DFT (PBE) predicts that a (111)-oriented vacancy-ordered double perovskite Cs₂SnI₆ surface (20.0 Å film) (remark: doubtful: the gap is so narrow that the bands may be crossed or inverted) has a computed bandgap energy of 0.09 eV.
DFT (PBE) predicts that a freestanding sheet of monoclinic SnBiSbTe₄ in C2/m (2 layers) has a VBM depth below vacuum of 4.81 eV.
DFT (PBE) gives a (112̄0)-oriented wurtzite MgTe surface in P6₃mc (11.5 Å film) a mean nearest-neighbor separation of 2.771 Å, a slab thickness d between the centres of the outermost atoms of 9.557 Å and a shortest nearest-neighbor distance of 2.731 Å.
r2SCAN+rVV10 gives orthorhombic Co₃Ni₂Si₁₀ in Immm a DOS near E_F (about ±0.4 eV) of 0.204 states/eV per atom.
DFT (PBE) gives trigonal MnNbP₂ in P3̄m1 a volume per atom of 14.4 A^3/atom.
DFT-LDA predicts that a freestanding sheet of rhombohedral GeSb₂Se₂Te₂ in R3m (1 layer) (remark: doubtful) has an EA of 5.11 eV.
r2SCAN meta-GGA predicts that AgCuAl in Imm2 has a lattice parameter a of 3.033 Å, a unit cell dimension b of 3.216 Å and a unit cell dimension c of 8.807 Å.
PBE+D3(BJ) gives a freestanding sheet of monoclinic TiSn₃Se₈ in P2/m (2 layers) a mean nearest-neighbor separation of 2.625 Å, a separation of the outermost nuclei along the surface normal of 9.302 Å and an average layer spacing d_avg of 5.983 Å.